Relaxed structures from a DFT study of Pt on Al's site in In3AlAs4 (P-43m)

They can include metastable forms and reference structures, such as a clean host or a free molecule. Learned potentials proposed many of the starting structures, and made any amorphous part.

A periodic cell (Al5As24In18Pt, charge +1), relaxed in r2SCAN+rVV10 with forces of up to 0.15 eV/Å left:
48
Lattice="-5.9727 -5.9727 5.9727 -5.9727 5.9727 5.9727 -5.9727 0 -11.9455" pbc="T T T"
As -7.424 1.442 -7.4
In -8.958 -3.041 -5.997
Al -5.992 0.008 -5.963
In -8.947 3.044 -5.975
As -10.573 -4.682 -4.646
As -7.444 -1.439 -4.562
As -10.518 1.49 -4.56
As -4.537 1.437 -4.537
In -14.793 0.011 -3.117
In -11.945 -3.066 -3.035
In -5.989 -2.973 -3.001
In -8.971 0.023 -2.999
In -3.013 -0.031 -2.985
In -11.934 3.085 -3.036
As -10.523 -1.458 -1.477
As -16.364 -1.271 -1.495
As -13.345 1.465 -1.493
As -4.584 -1.416 -1.421
As -7.397 1.426 -1.429
As -10.514 4.568 -1.417
In -8.964 -2.973 -0.004
Al -11.931 0.018 -0.043
Al -5.992 0.008 0.043
In -8.959 2.979 0
As -13.336 -1.411 1.418
As -10.518 1.425 1.433
As -7.404 4.572 1.419
As -7.401 -1.467 1.478
As -1.546 -1.256 1.489
As -4.581 1.461 1.487
In -5.971 -3.067 3.034
In -11.932 -2.973 2.997
In -14.909 -0.034 2.984
In -8.947 0.019 3
In -5.989 3.076 3.027
In -3.12 0.019 3.11
As -13.388 1.44 4.532
As -4.611 -1.479 4.611
As -10.484 -1.434 4.56
As -7.403 1.489 4.562
As -7.357 -4.676 4.651
In -8.969 -3.038 5.991
Al -11.932 0.016 5.961
Al -5.973 0.04 5.973
In -8.965 3.051 5.979
Pt -5.967 5.77 5.961
As -7.333 -1.483 7.33
As -10.492 1.441 7.404

A periodic cell (Al5As24In18Pt, charge +1, atomic moments summing to 1.3 μB), relaxed in r2SCAN+rVV10:
48
Lattice="-5.9727 -5.9727 5.9727 -5.9727 5.9727 5.9727 -5.9727 0 -11.9455" pbc="T T T"
As -7.438 1.449 -7.396
In -8.959 -3.036 -5.991
Al -6.006 0.003 -5.977
In -8.965 3.046 -5.959
As -7.432 -1.446 -4.557
As -4.571 1.448 -4.572
As -10.52 1.464 -4.561
As -10.503 -4.655 -4.53
In -14.859 0.013 -3.051
In -3.054 -0.029 -3.052
In -11.946 -3.031 -2.996
In -5.98 -2.983 -3
In -8.964 0.015 -3.007
In -11.912 3.043 -3.002
As -10.51 -1.44 -1.462
As -13.349 1.443 -1.464
As -4.574 -1.412 -1.435
As -7.403 1.424 -1.437
As -10.511 4.562 -1.407
In -8.961 -2.974 -0.003
Al -11.925 0.004 -0.019
Al -5.995 0.001 0.019
Pt -0.005 -0.002 0.003
In -8.96 2.968 -0.003
As -13.345 -1.414 1.432
As -1.45 -1.316 1.448
As -10.512 1.425 1.436
As -7.408 4.562 1.405
As -7.41 -1.445 1.46
As -4.575 1.444 1.461
In -11.937 -2.983 2.997
In -5.971 -3.033 2.993
In -14.864 -0.032 3.046
In -8.954 0.013 3.003
In -3.062 0.019 3.048
In -6.005 3.043 2.997
As -7.421 -4.654 4.532
As -4.578 -1.475 4.574
As -10.489 -1.442 4.555
As -13.351 1.449 4.566
As -7.398 1.463 4.558
In -8.962 -3.036 5.984
Al -11.915 0.006 5.973
Al -5.975 0.011 5.973
In -8.951 3.048 5.953
As -7.371 -1.475 7.37
As -10.48 1.448 7.397
As -10.505 -1.316 10.505

A periodic cell (Al5As24In18Pt, charge +3), relaxed in r2SCAN+rVV10 with forces of up to 0.10 eV/Å left:
48
Lattice="-5.9727 -5.9727 5.9727 -5.9727 5.9727 5.9727 -5.9727 0 -11.9455" pbc="T T T"
In -8.988 0.033 -8.928
As -7.402 1.432 -7.408
In -8.942 -2.982 -6.012
Al -5.993 -0.015 -5.962
In -8.965 2.973 -5.938
As -10.559 -4.624 -4.598
As -10.522 1.41 -4.555
As -4.55 1.425 -4.556
As -7.422 -1.446 -4.537
In -11.981 -2.987 -2.994
In -3.04 -0.057 -3.019
In -8.95 -0.003 -2.977
In -11.887 2.977 -2.987
In -5.982 2.962 -2.992
As -10.505 -1.457 -1.454
As -13.389 1.427 -1.452
As -4.576 -1.431 -1.422
As -7.4 1.422 -1.428
As -10.523 4.557 -1.426
In -8.968 -3.007 -0.012
Al -11.94 -0.013 -0.039
Al -5.998 -0.008 0.019
In -8.967 2.965 -0.008
As -7.434 -1.452 1.43
As -13.359 -1.436 1.404
As -1.407 -1.38 1.393
As -10.536 1.423 1.41
As -4.552 1.429 1.442
As -7.408 4.558 1.411
In -5.965 -2.981 2.965
In -14.891 -0.062 2.999
In -8.989 -0.003 2.957
In -11.954 2.967 2.973
In -6.049 2.979 2.973
As -4.562 -1.458 4.543
As -10.515 -1.449 4.513
As -13.384 1.424 4.532
As -7.423 1.414 4.539
As -7.372 -4.626 4.581
Al -11.939 -0.017 5.94
In -8.968 2.984 5.928
In -8.997 -2.988 5.991
Al -5.986 -0.008 5.963
Pt -5.988 5.959 5.971
As -7.413 -1.455 7.385
As -10.538 1.432 7.393
In -8.952 0.036 8.913
As -10.567 -1.37 10.558

A periodic cell (Al5As24In18Pt, charge -1), relaxed in r2SCAN+rVV10:
48
Lattice="-5.9727 -5.9727 5.9727 -5.9727 5.9727 5.9727 -5.9727 0 -11.9455" pbc="T T T"
As -7.433 -1.212 -10.481
As -7.488 1.46 -7.406
In -8.987 -3.117 -5.96
Al -6.034 0.019 -6.017
In -8.988 3.121 -6.007
As -7.444 -1.448 -4.59
As -10.532 1.512 -4.578
As -4.6 1.469 -4.625
As -10.445 -4.73 -4.473
In -14.795 -0.052 -3.084
In -3.075 -0.002 -3.123
In -11.905 -3.1 -3.021
In -5.979 -2.96 -3.007
In -8.982 0.03 -3.048
In -11.967 3.11 -3.032
As -10.522 -1.427 -1.483
As -4.557 -1.397 -1.461
As -13.324 1.446 -1.489
As -7.399 1.421 -1.465
As -10.503 4.559 -1.402
In -8.954 -2.933 -0.01
Al -11.923 0.018 -0.018
Al -5.979 0.013 0.004
In -8.95 2.962 -0.012
As -13.34 -1.398 1.444
As -10.496 1.423 1.448
As -7.395 4.557 1.383
As -7.378 -1.434 1.467
As -4.577 1.445 1.467
In -5.99 -3.105 3.003
In -11.915 -2.961 2.989
In -8.913 0.031 3.027
In -5.931 3.108 3.01
In -14.821 -0.001 3.104
In -3.108 -0.04 3.07
As -7.46 -4.729 4.46
As -4.608 -1.523 4.605
As -10.459 -1.439 4.57
As -13.302 1.475 4.607
As -7.367 1.514 4.562
In -8.919 -3.112 5.933
Pt -5.965 -5.917 5.965
Al -11.87 0.025 5.999
Al -5.966 0.016 5.966
In -8.907 3.124 5.991
As -7.322 -1.525 7.323
As -10.408 1.459 7.39
As -10.471 -1.22 10.471

A periodic cell (Al5As24In18Pt, charge -1, atomic moments summing to 1.3 μB), relaxed in r2SCAN+rVV10:
48
Lattice="-5.9727 -5.9727 5.9727 -5.9727 5.9727 5.9727 -5.9727 0 -11.9455" pbc="T T T"
As -7.398 1.424 -7.417
In -8.981 -3.023 -5.955
Al -5.97 0.009 -5.981
In -8.943 3.013 -6.015
As -10.569 -4.622 -4.613
As -7.416 -1.419 -4.558
As -10.523 1.482 -4.557
As -4.537 1.442 -4.543
In -11.918 -3.029 -3.028
In -5.983 -2.966 -2.988
In -14.862 -0.021 -3.047
In -8.975 0.027 -3.008
In -2.974 0.023 -2.966
In -11.981 3.035 -3.002
As -16.405 -1.375 -1.489
As -10.525 -1.422 -1.45
As -4.552 -1.419 -1.431
As -13.371 1.438 -1.441
As -7.4 1.435 -1.437
As -10.509 4.552 -1.432
In -8.962 -2.957 -0.001
Al -11.949 0.01 -0.007
Al -5.975 0.006 0.007
In -8.959 2.99 -0.002
As -13.369 -1.42 1.429
As -10.519 1.436 1.435
As -4.55 1.434 1.437
As -7.41 4.552 1.432
As -7.398 -1.426 1.452
As -1.507 -1.363 1.481
In -11.936 -2.965 2.987
In -5.999 -3.03 3.026
In -14.947 0.022 2.964
In -8.947 0.028 3.007
In -3.056 -0.021 3.043
In -5.938 3.03 2.995
As -13.386 1.443 4.542
As -7.356 -4.619 4.613
As -10.507 -1.415 4.558
As -4.586 -1.449 4.586
As -7.397 1.481 4.557
In -8.943 -3.02 5.95
Al -11.953 0.013 5.981
Al -5.974 0.024 5.973
In -8.972 3.018 6.013
Pt -5.968 5.797 5.962
As -7.361 -1.451 7.358
As -10.519 1.426 7.416

A periodic cell (Al5As24In18Pt, charge -3), relaxed in r2SCAN+rVV10:
48
Lattice="-5.9727 -5.9727 5.9727 -5.9727 5.9727 5.9727 -5.9727 0 -11.9455" pbc="T T T"
As -7.378 1.398 -7.469
In -8.956 2.975 -6.085
Al -5.946 0.022 -6.025
In -8.98 -2.985 -5.903
As -10.539 -4.568 -4.58
As -13.345 -1.439 -4.57
As -7.364 -1.38 -4.552
As -10.519 1.465 -4.557
As -4.541 1.457 -4.578
As -13.307 4.576 -4.608
In -11.868 -2.991 -3.019
In -5.967 -2.946 -2.964
In -14.938 -0.099 -2.961
In -8.969 0.032 -3.012
In -2.946 0.077 -2.984
In -12.05 2.981 -2.999
As -7.389 1.453 -1.453
As -10.512 4.528 -1.464
As -10.529 -1.367 -1.411
As -4.49 -1.425 -1.434
As -13.411 1.408 -1.395
In -8.955 -2.925 -0.004
Al -11.974 0.023 0.033
Al -5.932 0.022 -0.045
In -8.954 3.005 -0.007
As -13.414 -1.427 1.419
As -7.378 -1.366 1.4
As -4.485 1.405 1.376
As -10.52 1.456 1.443
As -7.392 4.525 1.451
In -2.957 -0.11 2.932
In -6.028 -2.989 2.998
In -11.943 -2.947 2.956
In -8.938 0.033 2.999
In -14.955 0.078 2.968
In -5.854 2.973 2.975
As -10.539 -1.381 4.541
As -7.382 1.464 4.541
As -7.353 -4.569 4.558
As -4.55 -1.436 4.55
As -13.367 1.456 4.573
As -4.573 4.562 4.57
In -8.915 -2.988 5.881
Al -11.958 0.021 6.012
Al -5.962 -0.001 5.963
In -8.937 2.982 6.067
As -10.521 1.404 7.445
Pt -11.919 0.013 11.921

A periodic cell (Al5As24In18Pt, charge -2, atomic moments summing to 0.6 μB), relaxed in r2SCAN+rVV10:
48
Lattice="-5.9727 -5.9727 5.9727 -5.9727 5.9727 5.9727 -5.9727 0 -11.9455" pbc="T T T"
As -7.391 -1.317 -10.521
As -7.431 1.427 -7.434
Al -5.99 0.016 -6.02
In -8.967 3.048 -6.045
In -8.984 -3.054 -5.932
As -13.318 -1.484 -4.598
As -7.406 -1.416 -4.571
As -10.524 1.488 -4.57
As -4.574 1.465 -4.605
As -10.494 -4.644 -4.523
In -3.01 0.049 -3.054
In -11.887 -3.045 -3.016
In -5.972 -2.953 -2.985
In -14.864 -0.076 -3.029
In -8.973 0.033 -3.03
In -12.001 3.042 -3.012
As -4.523 -1.407 -1.451
As -7.393 1.439 -1.458
As -10.525 -1.393 -1.448
As -13.367 1.426 -1.445
As -10.504 4.546 -1.434
In -8.956 -2.927 -0.007
Al -11.947 0.022 0.007
Al -5.956 0.016 -0.021
In -8.95 2.987 -0.008
As -13.378 -1.407 1.433
As -7.379 -1.4 1.435
As -10.507 1.442 1.445
As -4.532 1.42 1.423
As -7.394 4.544 1.42
In -11.931 -2.951 2.971
In -6.01 -3.048 2.999
In -3.032 -0.076 3.007
In -14.888 0.048 3.036
In -8.926 0.033 3.014
In -5.893 3.037 2.988
As -7.411 -4.642 4.51
As -4.582 -1.48 4.579
As -10.5 -1.409 4.555
As -13.333 1.468 4.593
As -7.374 1.489 4.551
In -8.922 -3.049 5.909
Pt -5.957 -5.957 5.955
Al -11.915 0.022 6.005
Al -5.965 0.008 5.965
In -8.925 3.055 6.023
As -10.464 1.432 7.414
As -10.499 -1.329 10.497

A periodic cell (Al5As24In18Pt, atomic moments summing to 0.6 μB), relaxed in r2SCAN+rVV10:
48
Lattice="-5.9727 -5.9727 5.9727 -5.9727 5.9727 5.9727 -5.9727 0 -11.9455" pbc="T T T"
As -7.446 1.45 -7.394
In -8.981 -3.077 -5.982
Al -6.009 0.008 -5.978
In -8.956 3.079 -5.984
As -10.537 -4.705 -4.579
As -7.45 -1.448 -4.573
As -4.566 1.449 -4.563
As -10.527 1.504 -4.568
In -14.797 -0.002 -3.111
In -11.928 -3.078 -3.028
In -5.989 -2.971 -3.002
In -8.98 0.027 -3.023
In -3.034 -0.009 -3.027
In -11.947 3.089 -3.016
As -10.521 -1.447 -1.479
As -16.382 -1.279 -1.519
As -13.338 1.45 -1.483
As -4.581 -1.405 -1.438
As -7.408 1.423 -1.441
As -10.508 4.567 -1.406
In -8.963 -2.96 -0.001
Al -11.926 0.01 -0.028
Al -5.998 0.004 0.028
In -8.959 2.976 -0.002
As -13.339 -1.403 1.439
As -10.511 1.425 1.44
As -7.411 4.569 1.406
As -7.402 -1.452 1.481
As -1.534 -1.264 1.516
As -4.587 1.449 1.475
In -5.987 -3.079 3.026
In -11.93 -2.97 3.001
In -14.887 -0.01 3.025
In -8.941 0.027 3.021
In -5.974 3.085 3.007
In -3.124 0.008 3.106
As -7.386 -4.704 4.58
As -4.612 -1.489 4.609
As -10.474 -1.442 4.572
As -13.358 1.451 4.561
As -7.392 1.504 4.567
In -8.941 -3.076 5.972
Al -11.914 0.014 5.977
Al -5.975 0.032 5.973
In -8.954 3.084 5.984
Pt -5.969 5.787 5.966
As -7.334 -1.495 7.333
As -10.469 1.452 7.395

A periodic cell (Al5As24In18Pt, atomic moments summing to 1.9 μB), relaxed in r2SCAN+rVV10:
48
Lattice="-5.9727 -5.9727 5.9727 -5.9727 5.9727 5.9727 -5.9727 0 -11.9455" pbc="T T T"
As -7.398 1.43 -7.414
In -8.96 -2.981 -5.973
Al -5.971 0.006 -5.976
In -8.962 2.985 -5.981
As -10.533 -4.557 -4.56
As -7.402 -1.421 -4.544
As -10.515 1.433 -4.545
As -4.539 1.438 -4.547
In -11.943 -2.981 -2.991
In -5.974 -2.978 -2.985
In -8.956 0.008 -2.987
In -2.986 0.002 -2.987
In -11.945 2.985 -2.987
As -10.516 -1.418 -1.428
As -4.542 -1.426 -1.427
As -13.386 1.431 -1.428
As -7.397 1.437 -1.432
As -10.517 4.548 -1.432
In -8.96 -2.977 -0.004
Al -11.953 0.006 0.002
Al -5.97 0.007 -0.002
Pt -0.005 -0.002 0.005
In -8.961 2.986 -0.003
As -13.377 -1.429 1.426
As -7.404 -1.42 1.426
As -10.522 1.436 1.43
As -4.534 1.432 1.428
As -7.404 4.546 1.429
In -11.944 -2.98 2.982
In -5.975 -2.98 2.986
In -14.932 0.001 2.982
In -8.963 0.007 2.983
In -2.986 -0.009 2.984
In -5.973 2.987 2.985
As -10.518 -1.421 4.54
As -4.548 -1.429 4.547
As -13.379 1.437 4.543
As -7.404 1.433 4.541
As -7.383 -4.557 4.556
As -4.563 4.562 4.562
In -8.957 -2.983 5.966
Al -11.95 0.004 5.975
Al -5.975 0.002 5.973
In -8.96 2.983 5.975
As -7.402 -1.429 7.399
As -10.523 1.429 7.412
As -7.392 4.552 7.389
In -8.962 -0.006 8.959

A periodic cell (Al5As24In18Pt, charge +2, atomic moments summing to 0.6 μB), relaxed in r2SCAN+rVV10 with forces of up to 0.13 eV/Å left:
48
Lattice="-5.9727 -5.9727 5.9727 -5.9727 5.9727 5.9727 -5.9727 0 -11.9455" pbc="T T T"
As -10.548 -1.46 -7.364
As -7.405 1.448 -7.402
In -8.932 -3 -6.005
Al -11.945 0.023 -5.971
Al -5.986 0.007 -5.96
In -8.938 3.023 -5.95
As -10.539 -4.634 -4.611
As -13.338 -1.46 -4.577
As -10.512 1.466 -4.559
As -7.426 -1.428 -4.544
As -4.542 1.444 -4.544
In -14.846 0.035 -3.062
In -11.949 -3.018 -3.01
In -5.98 -2.979 -2.995
In -8.958 0.025 -2.987
In -3.024 -0.03 -3.001
In -11.902 3.05 -3.018
As -10.506 -1.444 -1.46
As -13.349 1.459 -1.472
As -4.578 -1.408 -1.419
As -16.44 -1.308 -1.425
As -7.394 1.434 -1.425
As -10.512 4.574 -1.419
In -8.96 -2.976 0
Al -11.924 0.015 -0.032
Al -5.993 0.012 0.037
In -8.958 2.982 -0.002
As -13.336 -1.408 1.421
As -1.48 -1.302 1.437
As -10.516 1.435 1.431
As -7.403 4.573 1.422
As -7.41 -1.448 1.464
As -4.567 1.459 1.47
In -11.934 -2.979 2.997
In -5.956 -3.014 3.003
In -14.885 -0.035 3.005
In -8.954 0.023 2.991
In -6.007 3.048 3.014
In -3.067 0.043 3.067
As -10.491 -1.427 4.545
As -13.376 1.446 4.546
As -7.371 -4.628 4.617
As -7.401 1.467 4.561
In -8.979 -3 6
Al -11.929 0.007 5.962
In -8.97 3.026 5.953
Pt -5.974 5.905 5.973
As -10.505 1.442 7.407

A periodic cell (Al11As48In36Pt, charge +1), relaxed in r2SCAN+rVV10:
96
Lattice="5.9727 11.9455 5.9727 5.9727 5.9727 -11.9455 -5.9727 11.9455 -5.9727" pbc="T T T"
In 0.01 14.965 -14.952
As 1.454 16.465 -13.363
As 4.54 25.326 -13.368
In 2.995 14.894 -11.938
Al 0.016 17.884 -11.941
Al 5.968 17.892 -11.948
In 2.978 20.899 -11.943
Al 5.97 23.891 -11.938
As 7.336 19.391 -10.574
As 4.551 10.45 -10.537
As 1.43 13.348 -10.507
As -1.418 16.466 -10.502
As 4.531 16.481 -10.516
As 1.42 19.339 -10.523
As 4.518 22.479 -10.52
In 2.994 5.996 -8.986
In 5.987 8.876 -8.999
In -0.004 8.965 -8.962
In 2.997 11.901 -8.974
In 8.953 11.946 -8.96
In 5.953 14.906 -8.975
In 2.977 17.918 -8.962
In 8.845 17.941 -9.05
In -0.006 20.887 -8.96
In 5.934 20.914 -8.962
In 2.962 23.907 -8.969
In -2.996 11.973 -8.93
In 0.021 14.924 -8.942
As 10.425 19.262 -7.459
As 4.558 7.369 -7.398
As 1.446 10.492 -7.402
As 7.399 10.48 -7.439
As -1.397 13.348 -7.381
As 4.537 13.351 -7.415
As 1.431 16.497 -7.383
As 7.374 16.494 -7.429
As 4.528 19.346 -7.398
As 1.418 22.461 -7.412
As 7.369 22.477 -7.411
As 4.524 25.342 -7.42
In 2.982 2.991 -5.963
Al 0.018 5.971 -5.986
In 3.005 8.939 -5.97
Al 0.025 11.907 -5.95
Al 5.975 11.922 -6.002
In -2.985 14.868 -5.958
In 2.983 14.911 -5.978
In 8.968 14.979 -6.006
Al 5.946 17.899 -5.98
In 2.966 20.901 -5.975
In 8.914 20.898 -6.005
Al 5.943 23.912 -5.971
In -2.97 8.976 -5.948
Al -0.013 17.909 -5.948
As 7.403 13.394 -4.579
As 10.591 16.57 -4.613
As 7.382 19.337 -4.563
As 1.461 7.363 -4.54
As -1.381 10.48 -4.509
As 4.553 10.514 -4.546
As -4.48 13.19 -4.507
As 1.434 13.363 -4.54
As -1.445 16.462 -4.525
As 4.521 16.484 -4.545
As 1.4 19.38 -4.512
As 4.513 22.458 -4.534
In 2.997 5.93 -2.962
In 0.044 8.911 -2.965
In 2.993 11.938 -2.984
In 0.018 14.924 -2.977
In 5.959 14.919 -3
In 2.976 17.932 -2.989
In -2.886 11.908 -2.907
In -0.021 20.964 -2.933
As 7.413 16.473 -1.46
As 1.427 4.48 -1.414
As -1.412 7.367 -1.42
As 4.545 7.385 -1.416
As 1.445 10.505 -1.422
As -1.391 13.391 -1.389
As 4.548 13.367 -1.426
As 1.429 16.505 -1.432
As 4.545 19.351 -1.434
As 1.399 22.538 -1.314
Pt -0.029 0.136 -0.041
Al 0.006 5.928 0.003
In 2.992 8.943 0.01
Al 5.967 11.929 0.002
In 2.989 14.937 -0.016
As 1.421 7.385 1.42
As 4.524 10.531 1.444
As 7.391 13.363 1.435
As 4.549 16.486 1.421
As 1.43 19.352 1.428
In 5.942 14.904 2.985
In 2.984 17.917 2.982

A periodic cell (Al11As48In36Pt, atomic moments summing to 0.6 μB), relaxed in r2SCAN+rVV10:
96
Lattice="5.9727 11.9455 5.9727 5.9727 5.9727 -11.9455 -5.9727 11.9455 -5.9727" pbc="T T T"
As 1.446 16.458 -13.396
As 4.536 25.309 -13.362
In 2.992 14.895 -11.962
Al 0.02 17.868 -11.956
In 2.987 20.887 -11.951
As 7.361 19.357 -10.551
As 4.55 10.446 -10.54
As 1.442 13.344 -10.515
As -1.415 16.458 -10.51
As 4.536 16.464 -10.523
As 1.426 19.325 -10.53
As 4.525 22.465 -10.52
In 6.001 8.859 -9.027
In 3.002 11.894 -8.976
In 5.961 14.895 -8.971
In 2.992 17.91 -8.966
In 8.888 17.941 -8.983
In 0 20.871 -8.958
In 5.951 20.901 -8.966
In 2.969 23.889 -8.957
In 5.953 26.873 -8.981
In -3 11.96 -8.902
In 0.029 14.915 -8.949
As 4.568 7.342 -7.432
As 1.45 10.476 -7.408
As 7.396 10.46 -7.446
As 4.544 13.332 -7.411
As -1.385 13.353 -7.381
As 1.445 16.49 -7.39
As 7.382 16.465 -7.42
As 4.54 19.338 -7.396
As 10.468 19.29 -7.422
As 1.42 22.446 -7.404
As 7.368 22.471 -7.408
As 4.535 25.307 -7.397
In 3.006 8.901 -5.993
Al 0.026 11.895 -5.959
Al 5.962 11.88 -5.997
In 2.992 14.899 -5.98
In 8.929 14.913 -5.97
Al 5.961 17.883 -5.981
In 2.982 20.898 -5.968
In 8.923 20.89 -6.022
Al 5.95 23.883 -5.954
In 2.985 26.851 -5.958
In -2.944 8.927 -5.946
In -2.949 14.9 -5.942
Al 0.017 17.914 -5.946
As 4.537 10.475 -4.55
As -4.462 13.24 -4.58
As 7.368 13.333 -4.566
As 10.573 16.47 -4.64
As 7.4 19.32 -4.569
As 1.459 7.347 -4.549
As -1.383 10.472 -4.515
As 1.438 13.35 -4.543
As -1.406 16.484 -4.526
As 4.533 16.468 -4.544
As 1.419 19.381 -4.507
As 4.52 22.45 -4.509
In 3.001 5.924 -2.967
In 0.042 8.901 -2.973
In -2.919 11.924 -2.955
In 2.993 11.919 -2.984
In 0.018 14.913 -2.976
In 5.962 14.897 -2.991
In -2.983 17.905 -2.984
In 2.985 17.916 -2.99
In 8.99 17.882 -3.049
In 5.98 20.879 -2.992
In -0.005 20.951 -2.908
As 7.43 16.453 -1.462
As 1.441 4.482 -1.42
As -1.409 7.355 -1.424
As 4.554 7.373 -1.415
As 1.448 10.485 -1.419
As 4.548 13.346 -1.418
As -1.394 13.365 -1.401
As 1.436 16.488 -1.43
As 4.569 19.315 -1.434
As 1.438 22.488 -1.294
Pt -0.013 0.066 -0.033
Al 0.014 5.913 0.001
In 3.006 8.934 0.023
Al 0.005 11.91 0
Al 5.973 11.913 0.02
In 2.99 14.92 -0.006
Al 0.004 17.907 0.005
Al 6.002 17.879 -0.015
As 1.426 7.37 1.421
As 4.553 16.476 1.418
As 1.434 19.332 1.433
As 4.532 10.52 1.465
As 7.388 13.356 1.453
In 5.931 14.901 3.006
In 2.988 17.902 2.981

A periodic cell (Al11As48In36Pt, charge +1), relaxed in r2SCAN+rVV10 with forces of up to 0.13 eV/Å left:
96
Lattice="5.9727 11.9455 5.9727 5.9727 5.9727 -11.9455 -5.9727 11.9455 -5.9727" pbc="T T T"
As 1.438 16.467 -13.371
As 4.549 19.348 -13.367
As 4.537 25.333 -13.368
Al -0.016 11.962 -11.94
In 2.998 14.899 -11.935
Al 0.009 17.898 -11.941
In 2.978 20.894 -11.94
Al 5.967 23.897 -11.948
As 4.548 10.474 -10.526
As 1.437 13.348 -10.503
As 7.4 13.352 -10.516
As -1.416 16.466 -10.512
As 4.541 16.477 -10.514
As 1.426 19.332 -10.514
As 7.372 19.368 -10.538
As 4.528 22.472 -10.529
In 5.978 8.906 -8.985
In -0.005 8.963 -8.957
In 2.999 11.909 -8.954
In -2.979 11.956 -8.953
In 5.97 14.912 -8.966
In 2.982 17.907 -8.957
In 8.916 17.927 -8.981
In -0.003 20.891 -8.96
In 5.941 20.912 -8.966
In 2.97 23.889 -8.964
In 8.952 23.886 -8.959
In 5.97 26.883 -8.966
In 0.02 14.925 -8.949
As 4.554 7.374 -7.405
As 1.439 10.49 -7.392
As 7.403 10.489 -7.42
As -1.408 13.354 -7.394
As 4.543 13.361 -7.406
As 1.429 16.49 -7.384
As 7.387 16.497 -7.405
As 4.529 19.348 -7.402
As 10.491 19.339 -7.382
As 1.415 22.46 -7.404
As 7.365 22.477 -7.415
As 4.525 25.323 -7.411
In 2.98 2.99 -5.97
Al 0.007 5.977 -5.977
In -2.96 8.944 -5.959
In 3.002 8.941 -5.964
Al 0.017 11.924 -5.964
Al 5.971 11.93 -5.992
In -2.968 14.904 -5.972
In 2.984 14.917 -5.974
In 8.943 14.942 -5.983
Al -0.008 17.921 -5.965
Al 5.955 17.921 -5.976
In 2.968 20.904 -5.977
In 8.913 20.917 -5.985
As -4.54 13.278 -4.591
As 7.393 13.371 -4.551
As 4.534 16.488 -4.553
As 10.544 16.526 -4.586
As 1.448 7.371 -4.537
As -1.399 10.488 -4.53
As 4.554 10.508 -4.546
As 1.435 13.359 -4.539
As -1.425 16.479 -4.533
As 7.39 19.344 -4.549
As 1.414 19.367 -4.525
As 4.533 22.455 -4.549
In 2.998 5.937 -2.974
In 0.028 8.921 -2.967
In -2.952 11.904 -2.97
In 2.993 11.932 -2.986
In 0.012 14.921 -2.986
In 5.96 14.93 -3
In -2.985 17.908 -2.985
In 2.977 17.917 -2.998
In 8.951 17.923 -2.994
In -0.016 20.937 -2.96
As 1.428 4.502 -1.421
As -1.422 7.37 -1.423
As 4.539 7.394 -1.422
As 1.44 10.504 -1.421
As 4.542 13.373 -1.432
As 1.419 16.497 -1.434
As 7.397 16.481 -1.442
As 4.545 19.334 -1.445
As 1.434 22.497 -1.358
Al 0.005 5.938 0.003
In 2.988 8.944 0.014
Al -0.004 11.921 -0.003
Al 5.969 11.947 -0.004
In 2.981 14.937 -0.019
As 4.538 10.534 1.441
As 7.395 13.368 1.437
As 4.534 16.495 1.412
As 1.425 19.355 1.424
In 5.954 14.925 2.978
Pt 5.941 11.962 5.934

A periodic cell (Al11As48In36Pt, charge -1), relaxed in r2SCAN+rVV10:
96
Lattice="5.9727 11.9455 5.9727 5.9727 5.9727 -11.9455 -5.9727 11.9455 -5.9727" pbc="T T T"
In -0.033 15.023 -14.958
As 1.456 16.472 -13.347
In 2.995 14.889 -11.936
Al 0.007 17.895 -11.938
In 2.989 20.922 -11.94
As 4.562 10.412 -10.531
As 1.445 13.329 -10.505
As -1.419 16.457 -10.513
As 4.55 16.466 -10.523
As 1.433 19.342 -10.521
As 4.543 22.499 -10.525
In 6.018 8.842 -8.983
In 3.01 11.866 -8.977
In 0.022 14.909 -8.951
In 5.969 14.896 -8.965
In 2.994 17.907 -8.973
In -0.007 20.886 -8.959
In 5.96 20.924 -8.972
In 2.98 23.916 -8.962
As 4.535 7.376 -7.378
As 1.434 10.485 -7.391
As 7.398 10.497 -7.425
As -1.405 13.348 -7.409
As 4.534 13.337 -7.414
As 1.437 16.489 -7.4
As 7.38 16.482 -7.431
As 4.545 19.341 -7.42
As 7.434 22.44 -7.418
As 1.425 22.459 -7.416
As 4.564 25.332 -7.42
In -3.011 9.05 -6.007
Al 0.009 11.924 -5.965
Al 5.984 11.933 -5.982
In 2.989 14.913 -5.982
Al -0.004 17.907 -5.964
Al 5.969 17.906 -5.985
In 8.983 20.798 -6.023
In 2.978 20.89 -5.992
Al 6.007 23.881 -6.015
In 2.982 26.86 -5.978
In 2.996 8.938 -5.948
In -3.005 14.818 -5.926
In 8.984 15.025 -5.946
As 7.41 13.392 -4.569
As 4.535 16.487 -4.553
As 4.597 22.433 -4.616
As 1.44 7.357 -4.527
As -1.401 10.499 -4.519
As 4.55 10.518 -4.537
As -4.497 13.188 -4.505
As 1.428 13.369 -4.539
As -1.447 16.475 -4.549
As 10.479 16.634 -4.507
As 7.389 19.323 -4.539
As 1.408 19.367 -4.537
In 3.07 23.869 -3.069
In 2.968 5.892 -2.963
In 0.01 8.917 -2.978
In 2.978 11.935 -2.979
In 0.007 14.95 -2.986
In 5.959 14.918 -2.998
In -2.965 17.935 -2.967
In 2.988 17.941 -2.998
In 5.971 20.89 -2.992
In 0.034 21.001 -2.961
In -2.903 11.939 -2.905
In 8.88 17.893 -2.909
As 1.474 22.617 -1.465
As 1.415 4.438 -1.411
As -1.42 7.359 -1.42
As 4.534 7.364 -1.441
As 1.426 10.493 -1.425
As -1.384 13.402 -1.386
As 4.532 13.369 -1.43
As 1.424 16.525 -1.434
As 7.333 16.463 -1.377
As -1.42 19.417 -1.424
As 4.527 19.361 -1.413
Al 0.001 5.896 -0.001
In 2.984 8.922 -0.006
Al 0.001 11.93 -0.002
Al 5.966 11.933 -0.007
In 2.979 14.952 -0.016
Al 5.93 17.909 0.032
Al 0 17.97 -0.004
Pt 0 23.879 0.001
As 1.42 7.361 1.418
As 4.521 10.509 1.404
As 1.381 13.405 1.377
As 7.407 13.35 1.416
As 1.416 19.418 1.416
As 4.528 16.47 1.46
In 2.907 11.954 2.902
In 5.922 14.824 3.009
In 2.961 17.942 2.961
As 4.503 13.194 4.503
